DFT results

crystal; space group; theory; elastic constant C44 [GPa]; elastic constant C55 [GPa]; elastic constant C66 [GPa]
AuBa2Se; No. 63; r2SCAN+rVV10; 14.6; 30.0; 10.6